DFT results

monoclinic PtPdAu2 (space group P2/m, no. 10) by PBE → formation energy -0.02 eV/atom
orthorhombic ordered Ge0.5Si0.5O2 (space group Cmmm, no. 65), P = 8 GPa by PBEsol → theoretical smallest direct gap 3.084 eV
rhombohedral LaYAl2O6 (space group R32, no. 155), ε_[0001] = -3%, uniaxial by MACE-MPA-0 (machine-learned potential) → volume 10.6 Å³/atom
monoclinic ordered Ge0.5Si1.5C3 (space group Cm, no. 8), +2.4% (010) biaxial strain by r²SCAN → volume 10.0 Å³/atom